PBEsol on HSE06 bands + SOC run on Al2BAs3 (I-4m2), at 2 GPa finished: electron mobility at 300 K (mean over directions) = 458.4 cm²/(V s), electron mobility at 300 K (in the basal plane) = 617.9 cm²/(V s), electron mobility at 300 K (along c) = 139.2 cm²/(V s), hole mobility at 300 K (mean over directions) = 698.0 cm²/(V s), hole mobility at 300 K (in the basal plane) = 759.8 cm²/(V s), hole mobility at 300 K (along c) = 574.5 cm²/(V s)